First-principles data

r2SCAN+rVV10 gives CrO2(101) on a Cu3Au(111) substrate an ideal work of separation of 1.83 J/m2, a shortest interatomic distance across the interface of 1.89 Å and a work function of CrO2 minus that of Cu3Au of 0.86 eV.